| Formula | Space group | Case | Functional | Remark | Result |
|---|---|---|---|---|---|
| HfO2(-111) (monoclinic, hydroxylated, terminal OH 2.3/nm², bridging OH 2.3/nm²) | - | band of the O-H stretch of hydrogen-bonded OH bonded to two Hf (the lower in wavenumber of 2 such; one mode per cell) at the reacting site before the step (O)2HfCl2* + H2O → (O)2HfCl(OH)* + HCl (earlier: HfCl4 binds at O-H and loses Cl as HCl, then the grafted group loses Cl as HCl to another O-H), 1.3 nm² cell | GGA-PBEsol | not checked against measurements; rough, from few k-points | IR intensity per cell summed over both in-plane directions 2600 km/mol |
| gas-phase ion-pair formation e⁻ + InMe(NH2) → In(NH2)⁺ + CH3⁻ + e⁻ | - | - | r2SCAN-D4//ωB97X-D3(BJ) | not checked against measurements | thermodynamic threshold (T = 0 K) 8.74 eV |
| the gas-phase dissociative electron attachment e⁻ + Se(iPr)Cl → Se(iPr) + Cl⁻ | - | - | CCSD(T)//ωB97X-D3(BJ) | not checked against measurements | thermodynamic threshold (T = 0 K) -0.85 eV |
| the gas-phase reaction SiCl(CH3)3 + HOSiH2OSiH2OH → Si(CH3)3(OSiH2OSiH2OH) + HCl | - | second reactant: a molecular model of a pair of neighbouring silanols; surface modeled: silica | ωB97M-V//ωB97X-D3(BJ) | - | Eckart transmission coefficient for the highest-energy transition state at 100 °C 1; Eckart transmission coefficient for the highest-energy transition state at 200 °C 1; Eckart transmission coefficient for the highest-energy transition state at 300 °C 1; Eckart transmission coefficient for the highest-energy transition state at 400 °C 1 |
| B20 cobalt monosilicide | #198 | substitutional Nb on the Co site (Nb(Co)) | r²SCAN | not checked against measurements | V_rel 14.7 Å3; solute local moment 0.7 Bohr magnetons; ΔM_tot (defective minus pristine cell) 4.5 Bohr magnetons; biaxial strain coefficient of the formation energy, (001) plane, tensile strain positive -279 meV/%; strain derivative of the defect formation energy under uniaxial tension along [100] -101 meV/% |
| the gas-phase dissociation MoCl(PMe3)2 → MoCl(PMe3) + PMe3 | - | - | ωB97M-V//ωB97X-D3(BJ) | not checked against measurements | energy required to break the bond at T = 0 K 0.93 eV |
| 2×1-reconstructed Si(001), otherwise H-terminated | - | reaction Ga(C2H5)3(g) → Ga(C2H5)2* + C2H5* (dissociative adsorption) at the two atoms of one dimer (bare Si and bare Si), 2.36 nm² cell | RPBE//r2SCAN+rVV10 | not checked against measurements | adsorption energy of the reactant before it reacts (negative values mean binding) 0.02 eV; reaction energy relative to the separated reactants -1.80 eV |
| bare Ru(0001) | - | butylphosphonic acid adsorbed, 1.01 nm² cell, gas at 10 Pa | transition-state theory on r2SCAN+rVV10 | - | log10 θeq of the intact molecule at 250 °C, neglecting reactions 0.0 |
| [Cu(H2O)6]²⁺ + NO3⁻ = [Cu(NO3)(H2O)5]⁺ + H2O (aqueous) | - | ligand, in any protonation state: nitrate | PBE0-D3(BJ)/SMD//B3LYP-D4 with 12 explicit outer waters | the same calculation in ωB97M-V/SMD missed its lab check; the method's mean absolute error on like measurements is 2.2 log units | log10 of the association constant at 25 °C 1.8 |
| amorphous InGaZnO4 with 6.9 OH per nm² | - | reaction O-SiHCl2* + H2O → O-SiHCl(OH)* + HCl (co-reactant's ligand exchange; following O-H* + SiHCl3 → O-SiHCl2* + HCl; the grafted Si is bonded to one O of the surface), 1.16 nm² cell | HSE06-D3(BJ)//r2SCAN+rVV10 | r2SCAN+rVV10 missed its lab check on barriers; a higher saddle may lie on the way; a lower path may exist; one patch of a glass that a learned potential made; the saddle covers only part of the step | barrier height referenced to the adsorbed state 1.23 eV; ΔE‡ measured from the infinitely separated reactants 0.45 eV; energy barrier of the reverse surface reaction, from adsorbed products 0.60 eV |
| the gas-phase silylation WH2Cp2 + Si2H6 → WH(SiH3)Cp2 + SiH4 | - | - | transition-state theory with Eckart tunneling on PW6B95-D3(BJ)//ωB97X-D3(BJ) | not checked against measurements; a lower saddle may exist | log10 rate constant (cm3 molecule-1 s-1, 100 °C, high-P limit) -37.9; log10 rate constant (cm3 molecule-1 s-1, 200 °C, high-P limit) -32.9; log10 rate constant (cm3 molecule-1 s-1, 300 °C, high-P limit) -29.6; log10 rate constant (cm3 molecule-1 s-1, 400 °C, high-P limit) -27.3 |
| extra La atom in hydrogenated amorphous silicon carbide (SiC:H) with 42% H | - | charge 0, mean over cells' lowest sites | r²SCAN | the glass is a bond-switching model; charge or spin leaves the guest in some cells | M_tot 1 Bohr magnetons |
| gas-phase dissociative electron attachment e⁻ + SiH2(OiPr) → SiH(OiPr) + H⁻ | - | - | PBE0-D3(BJ)//ωB97X-D3(BJ) | not checked against measurements | thermodynamic threshold (T = 0 K) 1.79 eV |
| dinickel silicide (Ni2Si) | #62 | randomly distributed Ni vacancies, 3.1 per 100 lattice sites, or 5% of the Ni sites | r2SCAN on PBEsol geometries | - | electronic density of states at the Fermi energy, N(EF) 0.44 states/(eV atom) |
| amorphous SiO2 with 4.1 OH/nm² | - | reaction O-[C2H6ClSi]* + Ru(EtCp)2 → O-Ru(EtCp)* + [C2H6ClSi]EtCp (Ru(EtCp)2 = bis(ethylcyclopentadienyl)ruthenium) at a full inhibitor layer of dichlorodimethylsilane (bound by SiMe2Cl2 + H* → SiC2H6Cl* + HCl; 2.8 per nm²), 1.45 nm² cell, gas at 10 Pa | transition-state theory on HSE06-D3(BJ)//r2SCAN+rVV10 | not checked against measurements; from a constrained structure, not a true saddle; one patch of a glass that a learned potential made; the slab has a lower form; with estimated vibrations | base-10 logarithm of the unimolecular rate constant from the adsorbed state in s⁻¹ at 250 °C -39.0 |
| rhodium aluminide (RhAl) | #221 | unsupported Ø 0.8 nm nanowire with [110] axial orientation, made, 16 atoms per repeat, as Al8Rh8, 300 K, current along the wire | RPBE on rescaled r2SCAN geometries | not checked against measurements | G_ball 3.50 G₀; Sharvin conductance per unit cross section GSh/A 0.526 ×10¹⁵ S/m²; ballistic conductance per unit area relative to bulk 1.25; electrical conductivity normalized to the bulk value for the same constant relaxation time 0.904 |
| Σ83 (735)[11-2] symmetric tilt grain boundary in diamond-cubic Ge | - | - | r²SCAN | not checked against measurements | ideal brittle fracture energy of the perfect lattice on the GB planes 2.36 J/m^2 |
| one Ga atom on a free-standing pristine HfSe2 monolayer with the octahedral 1T structure | - | - | RPBE on r2SCAN+rVV10 geometries | the same calculation in r2SCAN+rVV10 missed its lab check; may not be converged | transition-state energy relative to the isolated atom, for passage through the sheet 1.62 eV |
| gas-phase dissociative ionization e⁻ + Rh(EtCp)(CO)2 → Rh(EtCp)(CO)⁺ + CO + 2 e⁻ | - | - | r2SCAN-D4//ωB97X-D3(BJ) | not checked against measurements | thermodynamic threshold (T = 0 K) 9.15 eV |
| clean Mo(110) | - | reaction Ti(NMe2)4 → C8H23N4Ti* + H* (by C-H scission; Ti(NMe2)4 = tetrakis(dimethylamido)titanium), 1.12 nm² cell | r2SCAN+rVV10 | - | QTAIM charge of the reacting Mo atom at the transition state 0.09 e; QTAIM charge of the reacting C atom at the transition state 0.17 e; QTAIM charge of the reacting H atom at the transition state -0.18 e |
| TiBr3* → TiBr2* + Br* on the Al-terminated Al3Ti(110) surface | - | - | rev-vdW-DF2 | this method puts whole depositions too far uphill; the program warned about an electronic state | ΔrE for separately adsorbed species 0.20 eV |
| third intermediate in the aqueous cleavage of the Si-N bond of Si(NHSiH3)2(OH)-NHSiH3 (a cluster model of silicon nitride) by water (helped by H3PO4) | - | 3 further explicit waters, etchant at 1 mol/L, associative path; at this point: adduct | ωB97M-V/SMD//B3LYP-D4 | - | Wiberg index of the scissile Si–N bond to the leaving group 0.44; IAO atomic charge at the Si centre 1.73 e; q_IAO(leaving N) -0.92 e |
| gallium arsenide (GaAs) | - | substitutional Sn on the Ga site (Sn(Ga)), charge +1, no free-carrier scattering, 1e20 defects/cm³ | HSE06 (partly with r2SCAN force constants) + T-matrix and Boltzmann transport | the same calculation in r2SCAN missed its lab check on dopants that give free carriers; the defect's scattering is probably a little low | phonon thermal conductivity at 300 K with defect-induced force-constant changes but no mass difference 43.9 W m-1 K-1 |
| tetragonal (P42/nmc) HfO2 with Al on 6.25% of the cation sites and compensating vacancies on 1.56% of the O sites | - | clamped to the polar phase's (001) plane at 0% biaxial strain, in its own lowest orientation, one quasi-random Hf30Al2O63 cell | r²SCAN | the same calculation in r2SCAN+rVV10 missed its lab check; the tetragonal cell is distorted, and is tetragonal only on average | εr^S (static, mean) 28.7; ε⊥ at constant strain (4-fold axis in-plane) 34.1; smallest principal value of εr^S (static) 20.2; intermediate principal component of the static permittivity tensor (clamped) 31.3; maximum principal static dielectric constant, strain-clamped 34.5 |